Calculated properties

rMS-RPBEl predicts that BaMg2O3 [Immm] (at 2 GPa) has a volume of 13.4 Å³ per atom. PET-MAD-S 1.6 (machine-learned potential) gives Cd3Zn2SeSTe3 [Cm] a shear modulus (Hill average) of 17.99 GPa, a Young's modulus (Hill average) of 47.73 GPa, a Poisson's ratio (Hill average) of 0.327, a longitudinal speed of sound in a polycrystal of 3.558 km/s, a transverse speed of sound in a polycrystal of 1.804 km/s and an elastic Debye temperature of 196.2 K.